- monoclinic NbCo2B (niobium cobalt boride) [P21/c]: r2SCAN meta-GGA relative change in magnetic moment per unit volumetric strain, (dM/M)/(dV/V) 3.50, bulk modulus 240 GPa
- rhombohedral Ba4AuSb2 (barium gold antimonide) [R-3m]: r2SCAN+rVV10 interband ε2 at 3 eV 13, interband ε2 at 5 eV 7.3
- quartz-type BPO4 [P3121]: r2SCAN meta-GGA VB1–VB2 splitting 0.03 eV
- monoclinic intermetallic TaW5 [C2/m]: r2SCAN meta-GGA minimum W–W interatomic distance 2.72 Å, nearest-neighbour bond length d(Ta–W) 2.78 Å